{"formula": "F-decorated O vacancy near the interface of amorphous La2O3 on amorphous SiO2", "case": "distance from interface 1 into the amorphous SiO2: 0.3 Å", "xc": "HISS", "remark": "one site in one model; includes a wider rearrangement of the stack; its depth differs with its charge; the same calculation in HSE06 missed its lab check", "thermodynamic charge-state transition energy (+1/-1) measured from the valence band top of amorphous La2O3 [eV]": 4.28}